First-principles data

formula; case; theory; remark; E(+1/0) − EV, with EV of Si0.75Ge0.25 [eV]
N on Si's site near the interface of SiO2 on Si0.75Ge0.25(001) strained to Si; 2.4 Å from interface 1 on the Si0.75Ge0.25 side; HSE06; "one site in one model; one charge is only metastable; includes a wider rearrangement of the stack; this method missed its lab check"; -0.05